{"formula": "3C-silicon carbide", "sg": "F4̄3m, cubic", "xc": "SCAN", "harmonic mean of the directional hole effective masses [mₑ]": 0.475, "expt.": "hole mass 0.45 m_e (3C)"}
{"formula": "ordered Ga₀.₅Al₀.₅P", "sg": "P3m1, trigonal", "xc": "PBEsol", "harmonic mean of the directional hole effective masses [mₑ]": 0.320, "Hill-averaged shear modulus GH [GPa]": 47.92, "E_VRH [GPa]": 121.3, "elastic stiffness c11 [GPa]": 156.7, "elastic stiffness c12 [GPa]": 57.74}
{"formula": "zinc blende ZnS", "case": "(001)-plane biaxial strain: +3%", "xc": "PBE", "harmonic mean of the directional hole effective masses [mₑ]": 0.367, "strain energy [meV/atom]": 9.470, "average of the two in-plane principal stresses (tension taken as positive) [GPa]": 2.435, "expt.": "unstrained ZnS (zincblende, F-43m): hole mass 0.59 m_e (300 K)"}
{"formula": "LiO₃Br", "sg": "R3m, rhombohedral", "xc": "PBE+D3(BJ)", "harmonic mean of the directional hole effective masses [mₑ]": 1.104}
{"formula": "wurtzite zinc(II) oxide", "sg": "P6₃mc, hexagonal", "case": "(0001)-plane biaxial strain: +2.4%", "xc": "r2SCAN", "harmonic mean of the directional hole effective masses [mₑ]": 0.544, "expt.": "unstrained ZnO (wurtzite, P63mc): hole mass 0.59 m_e (single value)"}
{"formula": "CaZnC2O6", "sg": "R-3", "xc": "PBE", "harmonic mean of the directional hole effective masses [mₑ]": 2.366}
{"formula": "B3 aluminum arsenide", "case": "(111)-plane biaxial strain: -2%", "xc": "PBE", "harmonic mean of the directional hole effective masses [mₑ]": 0.247, "strain energy [meV/atom]": 9.361, "average of the two in-plane principal stresses (tension taken as positive) [GPa]": -3.273}
{"formula": "antifluorite lithium sulphide", "sg": "Fm3̄m, cubic", "xc": "AM05", "harmonic mean of the directional hole effective masses [mₑ]": 0.720}